First-principles data

We ran r2SCAN on the (102) face of warwickite MgGaO$_{4}$B (outermost layer MgGa, subsurface MgGaO$_{8}$) and found that its surface formation energy is 1.39 J/m2.
When the (001) face of GaPdHo (Pnma, orthorhombic) (outermost layer Ho, subsurface Pd) is calculated with r2SCAN, the surface formation energy is 1.58 J/m2.
We ran r2SCAN on the (0001) face of Ta$_{4}$ScC$_{5}$ (R$\bar{3}$m, rhombohedral) (outermost layer half a plane of Sc, subsurface C) and found that its surface formation energy is 3.43 J/m2.
We ran r2SCAN on the (010) face of TiZr (Amm2, orthorhombic) (outermost layer Zr, subsurface Zr and 2 Ti) and found that its surface formation energy is 1.53 J/m2.
When the (101) face of CuAl2-type FeGe$_{2}$ (outermost layer Ge, subsurface Fe) is calculated with r2SCAN, the surface formation energy is 1.04 J/m2.
We ran r2SCAN on the (11$\bar{2}$) face of CaGeP$_{2}$O$_{8}$ (C2/m, monoclinic) (outermost layer O, subsurface O) and found that its surface formation energy is 0.72 J/m2.
We ran r2SCAN on the (10$\bar{1}$0) face of MnMg$_{3}$H$_{7}$ (P6$_{3}$/mmc, hexagonal) (outermost layer Mg$_{2}$H$_{3}$, subsurface 4 H) and found that its surface formation energy is 0.56 J/m2.
When the (001) face of Ga$_{2}$In$_{5}$Mg$_{5}$ (C2/m, monoclinic) (outermost layer half a plane of MgIn$_{2}$, subsurface Mg$_{2}$In) is calculated with r2SCAN, the surface formation energy is 0.64 J/m2.
We ran r2SCAN on the (10-10) surface of Mg3RuPd2Sn3 (P-62m) (ending in Mg over Pd) and found that its surface formation energy is 1.10 J/m2.
We ran r2SCAN+U on the (10$\bar{1}$1) face of rhombohedral MnCoLa$_{2}$O$_{6}$ (outermost layer half a plane of Co, subsurface O) and found that its surface formation energy is 1.54 J/m2.
We ran r2SCAN on the (11$\bar{2}$1) face of Ta$_{2}$N (P$\bar{3}$1m, trigonal) (outermost layer half a plane of N, subsurface 3 Ta) and found that its surface formation energy is 2.44 J/m2.
When the (10-11) surface of hcp Ho (P63/mmc) (ending in Ho over Ho) is calculated with r2SCAN, the surface formation energy is 1.07 J/m2.
When the (001) face of YSrBS$_{4}$ (P2$_{1}$/m, monoclinic) (outermost layer Sr, subsurface S) is calculated with r2SCAN, the surface formation energy is 0.52 J/m2.
When the (010) face of NiSc$_{3}$Si$_{3}$ (C2/m, monoclinic) (outermost layer NiSc3Si3, subsurface NiSc3Si3) is calculated with r2SCAN, the surface formation energy is 2.00 J/m2.
We ran r2SCAN+rVV10 on the (10-10) surface of LiBa3N (P63/mmc) (ending in Li over Ba) and found that its surface formation energy is 0.32 J/m2.
When the (10$\bar{1}$0) face of o-MAX AlMo$_{2}$TiC$_{2}$ (outermost layer 0.5 Al (out of TiAl), subsurface Mo (out of MoC), C (out of MoC), TiAl$_{0.5}$ (out of TiAl) and MoC) is calculated with r2SCAN, the surface formation energy is 2.01 J/m2.
When the (011) face of Ag$_{2}$Sr (Imma, orthorhombic) (outermost layer SrAg, subsurface Ag) is calculated with r2SCAN, the surface formation energy is 0.60 J/m2.
We ran r2SCAN on the (10$\bar{1}$1) face of Hg$_{3}$Er (P6$_{3}$/mmc, hexagonal) (outermost layer 2 Hg, subsurface ErHg) and found that its surface formation energy is 0.79 J/m2.
When the (110) face of Ag$_{3}$AsS$_{4}$ (Pmn2$_{1}$, orthorhombic) (outermost layer Ag, subsurface S) is calculated with r2SCAN, the surface formation energy is 0.19 J/m2.
We ran r2SCAN+rVV10 on the (110) surface of HfTe4 (P4/mcc) (ending in Te over Te and Hf) and found that its surface formation energy is 0.29 J/m2.
We ran r2SCAN on the (11$\bar{2}$0) face of ScBiO$_{3}$ (R3c, rhombohedral) (outermost layer O, subsurface O and O) and found that its surface formation energy is 1.20 J/m2.
When the (100) face of B2 GaRh (outermost layer half a plane of Ga, subsurface Rh) is calculated with r2SCAN, the surface formation energy is 1.52 J/m2.
We ran r2SCAN+U on the (10$\bar{1}$0) face of NiZnSrF$_{6}$ (P$\bar{3}$1c, trigonal) (outermost layer Zn (out of ZnNi), subsurface half a plane of F, half a plane of F, Ni (out of ZnNi) and Sr$_{2}$F$_{4}$) and found that its surface formation energy is 0.75 J/m2.
We ran r2SCAN on the (111) face of L21 AlHfPd$_{2}$ (outermost layer half a plane of Al, subsurface Pd) and found that its surface formation energy is 1.73 J/m2.
We ran r2SCAN on the (10$\bar{1}$) face of alpha-V$_{2}$Mg$_{2}$O$_{7}$ (outermost layer O, subsurface O, O and MgV) and found that its surface formation energy is 0.70 J/m2.
We ran r2SCAN on the (111) face of MnV (Pm$\bar{3}$m, cubic) (outermost layer half a plane of Mn, subsurface V) and found that its surface formation energy is 2.46 J/m2.
We ran r2SCAN on the (101) face of ErCo₂B₂ (I4/mmm, #139) (outermost layer half a layer of Er, subsurface Co) and found that its surface formation energy is 3.01 J/m2.
We ran r2SCAN on the (10$\bar{1}$) face of Sc$_{4}$SiTe$_{3}$ (P2/c, monoclinic) (outermost layer Sc, subsurface Sc$_{2}$SiTe$_{3}$) and found that its surface formation energy is 0.53 J/m2.
We ran r2SCAN+rVV10 on the (010) face of Zn$_{4}$CdTe$_{4}$Se (Imm2, orthorhombic) (outermost layer Zn, subsurface Te, Te, Zn and CdSe) and found that its surface formation energy is 0.46 J/m2.
We ran r2SCAN+rVV10 on the (001) face of Nb$_{3}$IrS$_{8}$ (C2/c, monoclinic) (outermost layer S, subsurface 2 S) and found that its surface formation energy is 0.20 J/m2.
When the (110) surface of GdCu (Pm-3m) (ending in GdCu over GdCu) is calculated with r2SCAN, the surface formation energy is 1.09 J/m2.
We ran r2SCAN on the (116) face of Al$_{2}$Ti (I4$_{1}$/amd, tetragonal) (outermost layer Al2Ti, subsurface Al2Ti) and found that its surface formation energy is 1.63 J/m2.